Simulation summary

Ni₂PtAl₃ in P3m1, biaxially strained by +1% in the (101̄0) plane
functional: rVV10
computed bandgap energy: 0.00 eV

Cu₂In₂Te₃S in C2, ε_[001] = +0.8%, uniaxial
functional: DFT (r2SCAN)
E_strained − E_unstrained: 0.198 meV atom⁻¹
longitudinal stress in uniaxial tension (+) or compression (−): 0.320 GPa

Cr4AuGeC2 in P-6m2
functional: DFT (LDA)
density of states within about 0.2 eV of the Fermi energy: 0.934 states/eV per atom

NaLiV₂Se₃S in C2/m, biaxially strained by +3% in the (001) plane
functional: DFT (PBEsol)
computed bandgap energy: 0.26 eV

Hg₂Al₂SeTe₃ in C2
functional: PBEsol+D3
density of states within about 0.2 eV of the Fermi energy: 0.439 states/eV per atom

BaRuGeO₆ in P312
functional: SevenNet-l3i5 (machine-learned potential)
average volume per atom: 14.8 Å^3/atom

Ba₂InP₂ in Cmc2₁, biaxially strained by +0.5% in the (001) plane
functional: DFT (r2SCAN)
computed bandgap energy: 0.00 eV

SnNi₂SeS₂ in C2/m
functional: AM05
density of states within about 0.4 eV of the Fermi energy: 0.543 states/eV per atom

CaTiNb₂O₈ in I4̄m2
functional: DFT (PBEsol)
electron band mass: 1.08 m_e

MnPtPd₂ in P4/mmm
functional: SevenNet-l3i5 (machine-learned potential)
lowest zone-center optical phonon frequency (negative if imaginary): 126.2 cm-1

Cu₆PbWSe₈ in F4̄3m
functional: DFT (r2SCAN)
average volume per atom: 23.0 Å^3/atom

SrPd₂ZnAl in I4̄m2
functional: PET-OMat-S (machine-learned potential)
K0: 68 GPa